DFT results

PET-OMat-S (machine-learned potential) run on GeSi5 [I-4m2] finished: volume = 21 Å³ per atom
r²SCAN-L run on Ba2ScO3 [Immm], +1.5% uniaxial strain along [001] finished: volume = 19 Å³ per atom
DFT (PBEsol) run on RuB [P6_3/mmc, no. 194] finished: volume = 10 Å³ per atom
DFT (r2SCAN) run on Ga3BP4 [P-4m2, no. 115] finished: volume = 18 Å³ per atom
PET-OMat-S (machine-learned potential) run on Ta3W2 [I4/mmm] finished: volume = 17 Å³ per atom
MACE-MPA-0 (machine-learned potential) run on LaIrGa3 [I4mm, no. 107] finished: volume = 20 Å³ per atom
MS-PBEl run on ZrNiAs [P63/mmc] finished: volume = 16 Å³ per atom
MS2 run on MoRu2Co [P4/mmm, no. 123] finished: volume = 13 Å³ per atom
DFT (PBEsol) run on ZrMn2O6 [P-31m, no. 162], at 2.5 GPa (remark: not the ground state) finished: volume = 10 Å³ per atom
DFT (PBEsol) run on TaTi2MoP4 [Pmm2, no. 25] finished: volume = 15 Å³ per atom
DFT (PBEsol) run on Mg6Ga3Si2Ge [C2, no. 5] finished: volume = 19 Å³ per atom
GFN1-xTB (tight binding) run on NbPt2S2Se4 [P3m1, no. 156] finished: volume = 17 Å³ per atom